First-principles data

Task: estimate the r2SCAN+rVV10 result for Zr2N in P42/mnm.
Answer: energy of formation -1.43 eV/atom

Q: What does DFT (r2SCAN) give for Ti₅In₂Al in #139?
A: The energy of formation is -0.27 eV/atom.

Task: estimate the r2SCAN+rVV10 result for wurtzite-derived zinc antimony nitride in #36.
Answer: energy of formation -0.03 eV/atom

Q: What does DFT-PBEsol give for BaRh₃Ge₂ in #74?
A: The energy of formation is -0.69 eV/atom.